Simulation summary

| Compound | Symmetry | System | Theory | Result |
|---|---|---|---|---|
| Si₄TiZr | Pmma | (100)-oriented surface, 7.2 Å thick film | r²SCAN | E_surf 1.61 J/m^2 |
| HKSe₃ | P1̄ | - | HISS | calculated bandgap 1.89 eV |